Computed values

Formula & Symmetry & Case & Functional & Remark & Static dielectric constant ε0 \\
\hline
zinc-blende MgSe & F-43m & - & PBEsol & - & 7.2 \\
Lu3ScN2O3 & Cm & - & PBEsol & - & 19.8 \\
rhombohedral CaLaAsS & R3m, #160 & - & r²SCAN & - & 20.2 \\
rhombohedral LiAlSnPbO6 & R3, #146 & - & r²SCAN & - & 13.0 \\
PbMg3SSe3 & Pmm2 & - & r²SCAN & - & 8.8 \\
Na3VS2Se2 & Cmm2 & - & r²SCAN & - & 3.3 \\
rhombohedral Na3MoO3F3 & R3, #146 & (0001) in-plane biaxial strain of -1.5% & PBEsol & - & 6.3 \\
orthorhombic K2MgH3F & Immm, #71 & under 1.5 GPa pressure & PBEsol & - & 7.0 \\
cubic TlPN2 & Fd-3m, #227 & - & PBEsol & doubtful & 74.2 \\
tetragonal HgZn4S5 & I-4, #82 & (001) in-plane biaxial strain of +1.6% & PBEsol & doubtful & 10.9 \\
triclinic Au2HgCl3I & P1, #1 & - & r²SCAN & - & 10.5 \\
scheelite lutetium vanadate & - & - & r²SCAN & - & 15.9 \\